Simulation summary

When a vacant B site in hexagonal boron nitride (S = 1/2 center of roughly Cs symmetry in charge state -2, lattice constants from experiment) is calculated with r2SCAN on HSE06 geometries, the total net spin on boron atoms is 0.01 electrons and the total net spin on nitrogen atoms is 0.99 electrons.
When a vacancy of O next to a vacancy of Si in α-quartz SiO2 [P3221] (charge -1, spin 1/2, about C1 symmetry, nucleus: Si with 4 O at 1.60 to 1.62 Å, 6.52 Å from the atom with the most spin) is calculated with PBEsol on HSE06 geometries, the local spin population from Voronoi analysis is 0.002 electrons.
When an O atom (bonded to 4 In; 3.25 Å from the defect) at an O vacancy holding one H (charge +1; as H on metal; the missing O was bonded to 3 In and 1 Zn; nearest metals Zn at 1.9 Å, In at 2.1 Å, In at 2.2 Å, In at 2.4 Å and In at 3.6 Å) in amorphous mixed oxide of indium, gallium and zinc in the atomic proportions 4:1:1 is calculated with LAK on r2SCAN geometries (remark: such values missed their lab check; a learned potential made the glass), the NQCC C_Q for ¹⁷O is -2.82 MHz.
We ran PBEsol on r2SCAN geometries on slip by 1/3[-1-123] on the (11-22) plane in silicon carbide (SiC) [P63mc, #186] (cut between adjacent atomic planes with a spacing of 0.99 Å) (remark: not checked against measurements) and found that its unstable stacking-fault energy, also relaxed sideways is 4866 mJ/m².
We ran PBEsol ΔSCF on r2SCAN+rVV10 geometries on a surface Al atom (bonded to 6 Ru and 2 Al, and to F of the adsorbate; level with the adsorbate-free surface's top heavy atom; one of 2 alike) beside reacted NF3 (split into N (on Al and Ru) and 3 × F (on Al and Ru)) on bare, unpassivated (110) RuAl (adsorbed at an areal density of 1.00/nm²) (remark: its lab check passed, but had no case like this; other products may be lower) and found that its Al 2p3/2 core-level shift with respect to the substrate line is 0.62 eV.
When the reaction C3H9OSi* + H2 → C3H10OSi + H* at a full inhibitor layer of (dimethylamino)trimethylsilane (bound by SiMe3(NMe2) + H* → SiC3H9* + C2H7N; 3.4 per nm²) on amorphous TiO2 with 4.1 OH per nm² (1.46 nm² cell, gas at 10 Pa) is calculated with transition-state theory on rev-vdW-DF2//r2SCAN+rVV10 (remark: r2SCAN+rVV10 missed its lab check on layers' densities and losses; one patch of a glass that a learned potential made), the log10 of the site-normalized net reaction rate in s⁻¹ at 150 °C, with competing channels neglected is -18.3, the log10 of the site-normalized net reaction rate in s⁻¹ at 250 °C, with competing channels neglected is -14.2, the log10 of the site-normalized net reaction rate in s⁻¹ at 350 °C, with competing channels neglected is -11.4 and the log10 of the site-normalized net reaction rate in s⁻¹ at 450 °C, with competing channels neglected is -9.4.
When the reaction O-H* + SiMe3(NEt2) → O-SiMe3* + HNEt2 (first ligand exchange) on hydroxylated monoclinic HfO2(-111), with 2.3 terminal OH and 2.3 bridging OH per nm² (1.31 nm² cell) is calculated with rev-vdW-DF2//r2SCAN+rVV10 (remark: r2SCAN+rVV10 missed its lab check on barriers; a lower path may exist), the activation energy with respect to the adsorbed reactant is 0.82 eV, the TS energy vs. separated reactants is -0.04 eV, the reverse reaction barrier relative to the adsorbed product state is 0.94 eV and the energetic span δE, max(Ej − Ei) with state j after state i, desorption included is 0.82 eV.
We ran RPBE//rev-vdW-DF2 on HI adsorbed on Ru(0001) precovered with 11.8 O per nm² (1.02 nm² cell) (remark: the same calculation in rev-vdW-DF2 missed its lab check on clean surfaces; an adsorbed state may be short-lived) and found that its ΔE_ads relative to the clean surface (positive = weaker adsorption) is 0.38 eV.